## W on Mo's site beside O on S's site in free-standing monolayer 2H-MoS2
HSE06 hybrid DFT results
charge state with the lowest formation energy at midgap EF: 0.00 e
unique stable charge state: 0.00 e

## isolated O adatom on a freestanding 2H-phase WS₂ monolayer biaxially stretched by 4%
rev-vdW-DF2 results
charge state with the lowest formation energy at midgap EF: 0.00 e